Simulation summary

(100)-oriented tetragonal AlMg2NaSe4 surface in I-42m, tetragonal, film thickness 9.4 Å by DFT (PBEsol) -> ionization potential (IP) 5.73 eV
ZnAs2 in P43212, (001) surface, 14.5 Å film by DFT (r2SCAN) -> ionization potential (IP) 4.95 eV
Li2KSb, (010)-oriented film, around 14 Å in thickness, indices relative to the ordered structure's axes, outermost Li exchanged for In by hybrid DFT (HSE06) -> ionization potential (IP) 4.19 eV
Pd2GeO6, N on the O site (NO) (next to 2 Ge and 1 Pd) in a sheet, site fraction 1/30 by HISS (remark: doubtful) -> ionization potential (IP) 9.93 eV
(100)-oriented orthorhombic ordered In0.2Al0.8P0.4As0.6 surface in Imm2, orthorhombic, film thickness 4.0 Å by DFT (r2SCAN) -> ionization potential (IP) 5.40 eV
(010)-oriented orthorhombic SnIn2TeO8 surface in Cmmm, orthorhombic, film thickness 3.5 Å by DFT (LDA) -> ionization potential (IP) 6.83 eV
(110)-oriented orthorhombic PbKF2Br surface in Cmcm, orthorhombic, film thickness 10.8 Å by revTPSS -> ionization potential (IP) 5.43 eV
ReTe2, neutral Te vacancy (site 2 of 4) in a sheet, 36-atom cell by DFT (LDA) (remark: doubtful) -> ionization potential (IP) 4.58 eV
(100)-oriented orthorhombic ordered In0.6Al0.4As0.8Sb0.2 surface in Imm2, orthorhombic, film thickness 8.5 Å by DFT (r2SCAN) -> ionization potential (IP) 5.13 eV
(010)-oriented monoclinic HgAg2GeS3Se surface in Cm, monoclinic, film thickness 11.9 Å by HISS+SOC -> ionization potential (IP) 6.93 eV
(110)-oriented cubic Na2KP surface in Fm-3m, cubic, film thickness 5.1 Å by DFT (r2SCAN) -> ionization potential (IP) 2.26 eV
(010)-oriented monoclinic VTiO4 surface in P21/m, monoclinic, film thickness 9.2 Å by HISS -> ionization potential (IP) 7.68 eV
(11-20)-oriented trigonal NiLaO6I surface in P312, trigonal, film thickness 10.4 Å by HSE12s -> ionization potential (IP) 7.21 eV
(100)-oriented tetragonal GaIn2AsSb2 surface in I-4m2, tetragonal, film thickness 8.8 Å by DFT (PBEsol) -> ionization potential (IP) 4.57 eV
(001)-oriented monoclinic SnZrO4 surface in C2/c, monoclinic, film thickness 7.6 Å by DFT (LDA) -> ionization potential (IP) 6.91 eV
Cu3O2F2 in P21/c, (010) surface, 9.0 Å film by hybrid DFT (HSE06) -> ionization potential (IP) 7.01 eV
tetragonal WAg2Se4 in I-42m, tetragonal, free-standing 2D crystal, 1L by hybrid DFT (HSE06) -> ionization potential (IP) 5.59 eV
ZrSn3Se8 in P2/m, sheet, 1 layer by SOGGA -> ionization potential (IP) 5.80 eV
PbSn4Se5 in C2/m, (100) surface, 12.2 Å film by hybrid DFT (HSE06) (remark: doubtful: the cells may differ in a second way, such as a distortion that only some of them made, so their differences needn't come from the stated change) -> ionization potential (IP) 5.27 eV
SrAg2GeS4 in Pmn21, (110) surface, 10.6 Å film by HSEsol -> ionization potential (IP) 5.72 eV
(11-20)-oriented rhombohedral AlAgSe2 surface in R-3m, rhombohedral, film thickness 5.6 Å by TM -> ionization potential (IP) 5.56 eV
Fr2HgF2Cl2 in I4/mmm, (001) surface, 8.0 Å film by hybrid DFT (HSE06) -> ionization potential (IP) 6.39 eV
(010)-oriented monoclinic Ga2MnO4 surface in C2/m, monoclinic, film thickness 7.5 Å by HISS (remark: not the ground state) -> ionization potential (IP) 6.30 eV
(010)-oriented monoclinic WZnO4 surface in P21/c, monoclinic, film thickness 11.7 Å by DFT (r2SCAN) -> ionization potential (IP) 7.62 eV